DFT results

r²SCAN+rVV10 gives Cs2TiO2F2 in Cm a cell volume per atom of 18.0 A^3/atom.